Simulation summary

crystal  space group  theory  remark  result  experiment
tetragonal zirconia-structured hafnium oxide (101) with a platinum(001) overlayer  -  r²SCAN+rVV10 with HSE06 band edges  -  ΦBn 3.14 eV  Pt on HfO2: Schottky barrier for electrons = 3.3 eV (film, from band gap minus valence band offset, XPS)
P63/mmc molybdenum diselenide (0001) on F-43m indium phosphide (111)A, coincidence cell 3  -  r²SCAN+rVV10  -  ideal work of separation (W_sep) 0.377 J/m2; shortest distance across the interface 3.24 Å; interface dipole potential step ΔV -0.166 eV  -
Ia-3 La2O3(110) on F-43m CdS(110)  -  r²SCAN+rVV10 with HSE06 band edges  -  valence band offset of La2O3 with respect to CdS -0.929 eV; conduction band offset of La2O3 with respect to CdS 1.87 eV  -
Pm-3m LuPd(100)/R-3m LaCuO2(11-20)  -  r²SCAN+rVV10 with HSE06 band edges  this method failed a lab check: a barrier's change between two metals on one substrate  ΦBn 1.00 eV; ΦBp 2.81 eV  -
monoclinic InB3O6  #5  DFT-r2SCAN  -  magnetic moment 0.0 μB/atom  -
P63/mmc vanadium aluminum carbide (10-10) on P63/mmc PtSb(10-10)  -  r²SCAN+rVV10  -  ideal work of separation (W_sep) 1.34 J/m2; shortest distance across the interface 2.56 Å; work function of V2AlC minus that of PtSb -0.252 eV  -
C2/m titanium monoxide (001) on P63/mmc ruthenium(10-11), coincidence cell 4  -  r²SCAN+rVV10  -  ideal work of separation (W_sep) 3.80 J/m2; shortest distance across the interface 2.39 Å; work function of TiO minus that of Ru -2.15 eV  -
F-43m indium arsenide (111)A/P63/mmc tungsten diselenide (0001) heterojunction  -  r²SCAN+rVV10 with HSE06 band edges  -  valence band offset of InAs with respect to WSe2 0.725 eV; conduction band offset of InAs with respect to WSe2 -0.400 eV  -
P-6c2 BaTiSi3O9(0001) on Fm-3m sodium oxide (111)  -  r²SCAN+rVV10  -  ideal work of separation (W_sep) 0.548 J/m2; shortest distance across the interface 2.28 Å; interface dipole potential step ΔV 2.48 eV  -
Fm-3m TiN(100) on I4/mcm Ba3TiS5(001)  -  r²SCAN+rVV10  this method failed a lab check: work of separation  ideal work of separation (W_sep) 0.607 J/m2  -
BaPt on amorphous Al2O3  -  DFT-r2SCAN  a learned potential made the glass; this method failed a lab check: effective work function on HfO₂  effective work function 3.35 eV  -
P63/mmc chromium aluminum carbide (0001)/P4mm lead titanate (100)  -  r²SCAN+rVV10 with HSE06 band edges  this method failed a lab check: a barrier's change between two metals on one substrate  ΦBn 0.293 eV; ΦBp 2.56 eV  -
Cmc21 BaMgF4(010) on Pm-3m BaZrO3(100), fit 2  -  r²SCAN+rVV10  -  ideal work of separation (W_sep) 0.882 J/m2; shortest distance across the interface 2.24 Å; interface dipole potential step ΔV 0.299 eV  -
yttrium fluoride (010) with a molybdenum(110) overlayer  -  r²SCAN+rVV10  this method failed a lab check: a work of adhesion's change between two substrates  separation work 0.650 J/m2; metal–substrate work of adhesion Wa (not exceeding 2σ_metal) 0.650 J/m2; equilibrium wetting angle θeq 144 degrees  -
C2/m gallium oxide (100)/C2/m Ga4GeO8(001) heterojunction  -  r²SCAN+rVV10 with HSE06 band edges  -  valence band offset of Ga2O3 with respect to Ga4GeO8 -0.176 eV; conduction band offset of Ga2O3 with respect to Ga4GeO8 -0.256 eV  -
R-3m RbSmS2(10-11)/I-42d copper gallium diselenide (110) heterojunction  -  r²SCAN+rVV10 with HSE06 band edges  4f levels left out  valence band offset of RbSmS2 with respect to CuGaSe2 -1.06 eV; conduction band offset of RbSmS2 with respect to CuGaSe2 0.661 eV  -
Pm-3m TiIr3(111) on R-3 MgPSe3(0001)  -  r²SCAN+rVV10 with HSE06 band edges  this method failed a lab check: a barrier's change between two metals on one substrate  ΦBn 1.44 eV; ΦBp 1.56 eV  -
Fm-3m calcium fluoride (111) on R-3m AgScO2(0001)  -  r²SCAN+rVV10  -  ideal work of separation (W_sep) 0.463 J/m2; shortest distance across the interface 2.32 Å; interface dipole potential step ΔV -0.475 eV  -
C2/m indium germanate (010) on R-3m Sb2Te2Se(0001)  -  r²SCAN+rVV10  -  ideal work of separation (W_sep) 0.472 J/m2; shortest distance across the interface 2.94 Å; interface dipole potential step ΔV 0.903 eV  -
C2/c Y2MoO6(010)/P21/m zirconium triselenide (001) heterojunction, coincidence cell 2  -  r²SCAN+rVV10 with HSE06 band edges  -  valence band offset of Y2MoO6 with respect to ZrSe3 -1.79 eV; conduction band offset of Y2MoO6 with respect to ZrSe3 0.599 eV  -
P63/mmc silver aluminate (11-20) on P42/mnm tin dioxide (100)  -  r²SCAN+rVV10  -  ideal work of separation (W_sep) 1.49 J/m2; shortest distance across the interface 1.77 Å; interface dipole potential step ΔV -1.79 eV  -
Pm-3m ScPt3(110) on Cmc21 Bi2GeO5(110)  -  r²SCAN+rVV10  -  shortest distance across the interface 2.06 Å; interface dipole potential step ΔV 0.375 eV  -
I-42d silver aluminum telluride (110) on F-43m gallium antimonide (110)  -  r²SCAN+rVV10  -  ideal work of separation (W_sep) 0.999 J/m2; shortest distance across the interface 2.65 Å; interface dipole potential step ΔV 0.0470 eV  -
GaAs0.875P0.125/Al0.6875Ga0.3125As0.125P0.875 heterostructure on GaAs(001)  -  HSE06+SOC  -  conduction band offset of Al0.6875Ga0.3125As0.125P0.875 with respect to GaAs0.875P0.125 -0.200 eV; valence band offset of GaAs0.875P0.125 with respect to Al0.6875Ga0.3125As0.125P0.875 0.632 eV; calculated Eg(GaAs0.875P0.125) 1.40 eV; calculated Eg(Al0.6875Ga0.3125As0.125P0.875) 1.83 eV  -